Sr₃Ga₃Si₂ (space group Cmcm, #63) / DFT-r2SCAN / average Bader volume per Sr atom: 20.7 Å^3 / average Bader volume per Ga atom: 27.8 Å^3 / average Bader volume per Si atom: 29.6 Å^3
Rb2Mg3SiAs4 (space group C222) / r2SCAN+rVV10 / average Bader volume per Rb atom: 29.4 Å^3 / average Bader volume per Mg atom: 6.7 Å^3 / average Bader volume per Si atom: 15.8 Å^3 / average Bader volume per As atom: 42.6 Å^3
Hg₃HfSe₂Cl₆ (space group P2₁/c, #14) / r2SCAN+rVV10 / average Bader volume per Hg atom: 24.4 Å^3 / average Bader volume per Hf atom: 11.4 Å^3 / average Bader volume per Se atom: 27.7 Å^3 / average Bader volume per Cl atom: 29.7 Å^3
Ca₂Ag₃In₅ (space group Cmc2₁, #36) / DFT-r2SCAN / average Bader volume per Ca atom: 15.1 Å^3 / average Bader volume per Ag atom: 25.0 Å^3 / average Bader volume per In atom: 26.3 Å^3